Relaxed structures from a DFT study of the reaction Si-O + NH3 → Si-NH2 + H-O of one molecule with one Si-O bond in amorphous TiSi2O6

They can include metastable forms, forms that only their symmetry keeps from distorting, and reference structures, such as a clean host or a free molecule. Many lattices were held, and may come from another functional. Learned potentials proposed many of the starting structures, and made any amorphous part.

A cell of the film with the gas or its products, at a minimum along the reaction's path (3 H, 1 N, 72 O, 24 Si and 12 Ti atoms), relaxed in r2SCAN+rVV10:
112
Lattice="11.4199 -0.3749 0.1033 -0.3568 11.3142 0.1828 0.1033 0.1897 11.7594" pbc="T T T"
O 1.364 9.577 0.228
O 3.015 7.476 0.331
O 0.445 4.2 0.483
O 7.275 3.891 0.651
O 4.284 0.821 0.809
O 10.314 7.258 0.754
Si 2.766 9.005 0.762
O 9.306 9.661 0.78
O 6.131 10.802 0.86
Si 3.604 2.252 0.993
O 9.307 1.074 1.068
O 4.634 3.355 1.667
O 5.141 6.086 1.655
O 7.831 6.958 1.71
O 2.346 2.009 1.978
Si 0.653 4.727 1.998
Ti 6.725 3.115 2.15
O 2.209 5.278 2.09
Ti 9.205 10.827 2.127
Ti 9.649 6.652 2.356
O 2.81 9.14 2.362
O 6.429 1.385 2.486
O 10.86 5.317 2.502
Si 6.189 11.105 2.473
Ti 3.845 4.849 2.771
Ti 6.672 6.432 2.904
O 7.633 10.578 3.003
O 8.365 3.088 3.144
O 0.582 3.519 3.091
O 10.748 10.917 3.101
O 4.924 10.445 3.202
Si 1.915 2.668 3.41
O 6.303 4.446 3.482
O 10.251 7.847 3.554
Si 3.486 9.844 3.651
O 3.175 3.559 3.897
O 8.398 5.866 3.852
O 6.302 7.842 3.966
O 4.344 5.884 4.17
O 2.43 10.918 4.248
Ti 7.948 4.212 4.41
Ti 0.225 11.255 4.531
O 1.61 1.609 4.585
O 3.892 8.731 4.765
Si 10.729 7.892 5.1
Si 5.387 8.264 5.245
O 0.226 9.578 5.158
O 0.284 7.056 5.484
O 10.799 0.207 5.646
Ti 3.126 0.794 5.707
O 4.843 0.268 5.77
Si 4.224 5.778 5.794
O 9.381 7.993 6.026
O 8.194 3.711 6.149
O 2.666 5.987 6.098
O 6.091 9.472 6.06
O 5.168 7.014 6.267
O 4.787 4.43 6.479
O 3.193 2.346 6.631
Si 1.448 6.88 6.622
Si 5.286 10.567 6.955
O 1.98 10.952 7.01
Si 10.348 0.359 7.185
O 1.995 8.296 7.173
O 9.349 1.644 7.303
Si 4.279 3.211 7.447
Si 8.863 3.187 7.523
O 6.714 0.053 7.648
O 0.818 6.007 7.814
Ti 9.091 8.367 7.759
Si 2.526 9.657 7.85
O 4.151 9.776 7.853
O 9.411 10.219 7.883
O 0.178 1.164 8.045
O 5.484 2.278 7.95
O 9.984 4.284 7.965
O 10.097 7.014 8.453
O 7.481 7.846 8.453
Si 10.791 5.548 8.601
O 7.829 3.046 8.77
O 3.554 3.847 8.768
Ti 6.639 1.295 9.02
O 1.945 9.709 9.359
H 8.268 10.624 9.464
Si 0.195 1.526 9.614
H 6.771 10.013 9.67
O 0.537 3.075 9.956
O 7.74 5.653 10.046
Si 7.416 7.247 9.987
N 7.392 10.763 9.971
O 5.357 0.639 10.138
O 11.072 5.247 10.171
O 1.22 0.517 10.343
O 10.104 0.889 10.301
O 5.68 3.646 10.339
Si 4.08 3.959 10.28
O 10.9 9.165 10.467
Si 0.951 10.209 10.524
Ti 7.432 3.921 10.557
O 5.979 7.527 10.703
O 8.554 8.118 10.735
O 3.928 5.468 10.826
O 7.637 1.87 10.874
Si 11.219 3.852 10.945
H 7.561 10.63 10.969
O 9.665 3.332 11.161
Si 9.18 1.757 11.311
O 3.27 2.987 11.291
Si 5.221 0.02 11.609
Si 9.833 8.608 11.569
Ti 4.651 6.806 11.735
O 4.062 9.948 11.732

A cell of the film with the gas or its products, at a minimum along the reaction's path (3 H, 1 N, 72 O, 24 Si and 12 Ti atoms), relaxed in r2SCAN+rVV10:
112
Lattice="11.4199 -0.3749 0.1033 -0.3568 11.3142 0.1828 0.1033 0.1897 11.7594" pbc="T T T"
O 1.384 9.573 0.187
O 3.063 7.491 0.336
O 0.301 4.082 0.451
O 10.279 7.234 0.636
O 7.36 4.409 0.671
Si 2.805 9.032 0.695
O 4.264 0.74 0.858
O 9.303 9.615 0.85
O 6.114 10.737 0.933
Si 3.637 2.211 0.969
O 9.321 0.976 1.114
O 4.697 3.314 1.589
O 5.158 6.073 1.637
O 7.852 7.033 1.734
O 2.357 2.008 1.933
Ti 6.929 3.082 1.944
Si 0.643 4.657 1.929
O 2.228 5.148 1.957
Ti 9.234 10.781 2.19
Ti 9.677 6.653 2.277
O 2.92 9.255 2.278
O 10.925 5.34 2.433
O 6.485 1.411 2.488
Si 6.232 11.121 2.542
Ti 3.87 4.768 2.68
Ti 6.707 6.37 2.865
O 8.487 3.082 2.966
O 0.587 3.488 3.072
O 7.653 10.566 3.081
O 10.808 10.921 3.131
O 4.977 10.505 3.323
Si 1.926 2.635 3.385
O 6.388 4.329 3.372
O 10.218 7.847 3.504
Si 3.537 9.849 3.646
O 8.444 5.777 3.802
O 3.198 3.521 3.852
O 6.331 7.733 3.994
O 4.373 5.803 4.093
Ti 7.992 4.123 4.319
O 2.472 10.879 4.299
O 1.651 1.577 4.571
Ti 0.251 11.231 4.56
O 3.906 8.662 4.691
Si 10.697 7.876 5.056
O 0.248 9.522 5.113
Si 5.374 8.176 5.229
O 0.193 6.985 5.424
O 10.834 0.173 5.691
Si 4.152 5.707 5.702
Ti 3.135 0.712 5.76
O 4.852 0.193 5.931
O 2.576 5.88 5.966
O 9.37 8.04 6.003
O 8.121 3.62 6.105
O 6.067 9.37 6.085
O 5.064 6.94 6.243
O 4.717 4.362 6.391
Si 1.375 6.778 6.536
O 3.127 2.277 6.684
Si 5.261 10.399 7.043
O 1.971 10.857 7.041
O 1.963 8.189 7.055
Si 10.347 0.353 7.215
O 9.3 1.608 7.286
Si 4.235 3.192 7.403
Si 8.797 3.151 7.509
Ti 9.079 8.396 7.745
O 5.476 2.241 7.831
O 0.749 5.938 7.758
Si 2.48 9.501 7.818
O 9.875 4.295 7.92
O 4.105 9.592 7.872
O 9.385 10.235 7.929
O 6.314 11.137 8.033
O 0.138 1.191 8.089
O 10.08 7.021 8.435
O 7.448 7.892 8.388
Si 10.724 5.529 8.57
O 7.822 2.942 8.823
O 3.657 3.843 8.771
Ti 6.634 1.324 8.856
O 1.889 9.46 9.318
H 8.901 -0.071 9.554
Si 0.431 1.534 9.642
O 0.677 3.135 9.845
Si 7.416 7.348 9.937
O 7.821 5.763 9.972
O 1.58 0.484 10.106
N 8.259 0.468 10.143
O 10.972 5.178 10.138
O 5.62 0.816 10.321
Si 4.193 3.95 10.284
O 5.805 3.722 10.359
O 10.899 9.295 10.475
Si 1.013 10.19 10.459
O 8.531 8.288 10.644
O 10.622 0.86 10.725
Ti 7.561 4.119 10.691
O 5.986 7.527 10.687
O 3.934 5.44 10.845
Si 11.172 3.752 10.858
H 7.418 11.069 10.88
O 9.601 3.149 10.959
O 3.383 2.907 11.232
Si 9.199 1.511 11.282
H 6.795 1.71 11.409
Si 9.826 8.667 11.533
O 4.051 9.968 11.557
O 7.54 2.249 11.736
Ti 4.678 6.789 11.724
Si 4.879 11.3 11.832

A cell of the film after the reaction (3 H, 1 N, 72 O, 24 Si and 12 Ti atoms), relaxed in r2SCAN+rVV10:
112
Lattice="11.4199 -0.3749 0.1033 -0.3568 11.3142 0.1828 0.1033 0.1897 11.7594" pbc="T T T"
H 6.902 1.25 0.125
O 1.424 9.605 0.204
O 3.004 7.429 0.3
O 0.275 4.091 0.454
O 7.259 4.403 0.618
O 10.324 7.238 0.675
Si 2.784 8.956 0.749
O 4.202 0.765 0.77
O 9.274 9.588 0.832
Si 3.599 2.24 0.939
O 6.127 10.923 0.865
O 9.416 0.944 1.097
O 4.668 3.331 1.57
O 5.147 6.114 1.64
O 7.865 7.004 1.734
O 2.339 2.018 1.925
Ti 6.894 3.101 1.934
Si 0.627 4.654 1.934
O 2.211 5.149 1.952
Ti 9.226 10.748 2.182
Si 6.547 -0.153 2.337
Ti 9.684 6.655 2.301
O 2.826 9.107 2.348
O 6.413 1.441 2.533
O 10.911 5.329 2.46
Ti 3.856 4.785 2.676
O 8.459 3.102 2.934
Ti 6.699 6.381 2.871
O 7.608 10.588 3.037
O 0.575 3.485 3.075
O 10.792 10.869 3.133
O 4.92 10.45 3.178
Si 1.921 2.639 3.38
O 6.367 4.359 3.365
O 10.217 7.846 3.534
Si 3.507 9.807 3.637
O 3.189 3.535 3.844
O 8.432 5.782 3.83
O 6.342 7.756 3.992
O 4.351 5.836 4.084
Ti 7.974 4.125 4.314
O 2.473 10.876 4.274
O 1.653 1.571 4.556
Ti 0.259 11.22 4.551
O 3.932 8.693 4.733
Si 10.707 7.886 5.082
O 0.28 9.517 5.12
Si 5.404 8.196 5.244
O 0.194 6.997 5.466
O 10.843 0.154 5.687
Ti 3.153 0.714 5.733
Si 4.158 5.735 5.696
O 4.873 0.197 5.89
O 2.588 5.911 5.986
O 9.38 8.079 6.024
O 8.128 3.604 6.091
O 6.108 9.39 6.089
O 5.094 6.948 6.241
O 4.718 4.38 6.363
O 3.132 2.286 6.644
Si 1.386 6.797 6.569
Si 5.295 10.433 7.031
O 2.002 10.867 7.03
O 1.977 8.203 7.097
Si 10.382 0.36 7.217
O 9.358 1.627 7.287
Si 4.235 3.204 7.367
Si 8.806 3.149 7.502
O 5.481 2.263 7.779
O 0.764 5.943 7.785
Ti 9.088 8.416 7.768
Si 2.517 9.526 7.829
O 9.872 4.31 7.907
O 4.143 9.621 7.865
O 9.411 10.254 7.956
O 6.345 11.2 8
O 0.201 1.193 8.061
O 10.086 7.026 8.427
O 7.452 7.904 8.398
Si 10.724 5.534 8.567
O 3.652 3.845 8.742
O 7.827 2.941 8.812
Ti 6.57 1.349 8.883
O 1.944 9.511 9.338
H 8.831 -0.012 9.529
Si 0.441 1.547 9.62
O 0.661 3.15 9.844
O 7.715 5.72 9.941
Si 7.414 7.335 9.938
O 1.581 0.51 10.134
O 10.946 5.189 10.142
N 8.212 0.508 10.158
O 5.465 0.653 10.178
O 5.79 3.517 10.313
Si 4.208 3.922 10.25
O 10.939 9.283 10.495
Si 1.043 10.212 10.479
O 10.595 0.854 10.646
O 8.599 8.199 10.63
Ti 7.517 4.068 10.657
O 6.018 7.599 10.72
O 4.114 5.44 10.79
Si 11.153 3.763 10.857
H 7.388 11.092 10.886
O 9.585 3.154 10.956
O 3.316 2.978 11.223
Si 9.217 1.513 11.282
Si 9.858 8.642 11.537
Ti 4.697 6.826 11.719
O 4.129 9.866 11.736
O 7.586 2.224 11.847
Si 4.826 11.296 11.786

A cell of the film after the gas was taken out (72 O, 24 Si and 12 Ti atoms), relaxed in r2SCAN+rVV10:
108
Lattice="11.4199 -0.3749 0.1033 -0.3568 11.3142 0.1828 0.1033 0.1897 11.7594" pbc="T T T"
O 3.096 7.509 0.227
O 0.574 4.403 0.402
O 6.962 4.458 0.531
Si 2.931 9.056 0.647
O 10.244 7.14 0.727
O 4.469 0.753 0.767
O 9.351 9.589 0.812
Si 3.703 2.144 0.925
O 6.315 10.724 0.994
O 9.688 1.067 1.231
O 4.7 3.296 1.555
O 5.131 6.146 1.724
Ti 6.835 3.049 1.84
O 7.83 6.961 1.789
O 2.439 1.888 1.896
Si 0.77 4.781 1.966
O 2.34 5.274 2.103
O 3.024 9.219 2.247
Ti 9.336 10.741 2.178
Ti 9.659 6.587 2.366
O 6.52 1.417 2.543
O 10.985 5.347 2.556
Si 6.329 11.126 2.583
O 8.453 3.186 2.766
Ti 3.967 4.763 2.757
O 0.673 3.475 2.936
Ti 6.664 6.401 2.946
O 7.783 10.648 3.13
O 10.87 10.772 3.135
Si 1.972 2.591 3.291
O 6.325 4.318 3.332
O 5.065 10.483 3.329
O 10.188 7.841 3.524
Si 3.593 9.865 3.612
O 3.251 3.444 3.818
O 8.396 5.756 3.886
O 6.359 7.812 4.045
Ti 7.942 4.074 4.239
O 4.443 5.812 4.174
O 2.521 10.928 4.204
O 1.613 1.58 4.489
Ti 0.317 11.171 4.574
O 3.918 8.718 4.719
Si 10.683 7.891 5.07
O 0.337 9.457 5.078
Si 5.398 8.278 5.269
O 0.147 7.009 5.5
Ti 3.134 0.84 5.64
O 10.904 0.072 5.72
O 4.849 0.338 5.836
Si 4.162 5.843 5.769
O 8.105 3.603 6.041
O 2.595 6.105 5.968
O 9.342 8.121 5.971
O 6.061 9.497 6.108
O 5.106 7.05 6.299
O 4.619 4.488 6.502
O 2.962 2.403 6.584
Si 1.356 6.899 6.596
O 1.921 10.972 6.861
Si 5.247 10.578 7.002
O 9.358 1.62 7.121
Si 10.314 0.308 7.201
O 1.866 8.314 7.217
Si 8.826 3.123 7.42
Si 4.019 3.287 7.393
O 6.67 0.066 7.74
Ti 9.027 8.393 7.726
O 5.235 2.286 7.779
O 0.773 5.947 7.756
Si 2.421 9.715 7.798
O 4.051 9.812 7.831
O 9.889 4.267 7.882
O 9.318 10.212 7.912
O 11.445 0.76 8.288
O 10.048 7 8.339
O 7.418 7.862 8.398
Si 10.718 5.529 8.51
Ti 6.461 1.538 8.788
O 7.858 2.864 8.753
O 3.451 3.867 8.797
O 1.838 9.951 9.282
Si 11.358 1.17 9.84
O 7.763 5.65 9.873
Si 7.405 7.249 9.919
O 0.402 3.076 10.022
O 5.73 3.469 10.148
O 10.989 5.265 10.086
O 5.891 0.631 10.238
Si 4.138 3.863 10.257
O 9.794 1.083 10.38
O 0.9 0.52 10.529
O 10.937 9.037 10.511
Si 0.889 10.256 10.55
Ti 7.422 4.051 10.683
O 5.989 7.443 10.69
O 8.532 8.118 10.687
O 4.049 5.324 10.921
Si 11.21 3.951 10.964
O 3.349 2.818 11.207
O 9.674 3.494 11.385
Si 9.804 8.542 11.569
O 4.257 9.951 11.605
Si 9.207 1.919 11.655
O 7.626 2.252 11.765
Ti 4.705 6.745 11.758
Si 5.141 11.276 11.817
O 1.624 9.839 11.921
